transition-state theory on rev-vdW-DF2//r²SCAN+rVV10 predicts that the reaction HfCp2Me2 → Hf(C5H5)Me2* + C5H5* (HfCp2Me2 = bis(cyclopentadienyl)dimethylhafnium) at a full inhibitor layer of acetic acid (bound by AcOH → C2H3O2* + ½ H2; 7.6 per nm²) on pristine Ru(0001) (10 Pa gas pressure, 1.57 nm² cell) (remark: not checked against measurements; a structure isn't fully relaxed; a surface atom is drawn up, over an unknown barrier; from a constrained structure, not a true saddle; the final products' energy is unknown; the inhibitors move aside, over an unknown barrier; the top may be a constrained point on the way into the layer; with estimated vibrations) has a log10 of the net turnover frequency in s⁻¹ at 150 °C, neglecting competing reactions of -77.0, a log10 of the net turnover frequency in s⁻¹ at 250 °C, neglecting competing reactions of -62.9 and a log10 of the net turnover frequency in s⁻¹ at 350 °C, neglecting competing reactions of -53.4.
transition-state theory on optB88-vdW//r²SCAN+rVV10 gives the reaction Ru(EtCp)2 → C14H17Ru* + H* (by C-H scission; Ru(EtCp)2 = bis(ethylcyclopentadienyl)ruthenium) at a full inhibitor layer of butyl(dimethylamino)dimethylsilane (bound by SiMe2(nBu)(NMe2) → SiC8H20N* + ½ H2; 1.3 per nm²) on pristine Cu(111) (10 Pa gas pressure, 1.48 nm² cell) (remark: not checked against measurements; an unconfirmed saddle; assumes that the H is carried off; with estimated vibrations) a log10 of the net turnover frequency in s⁻¹ at 150 °C, neglecting competing reactions of -9.6, a log10 of the net turnover frequency in s⁻¹ at 250 °C, neglecting competing reactions of -7.9 and a log10 of the net turnover frequency in s⁻¹ at 350 °C, neglecting competing reactions of -6.7.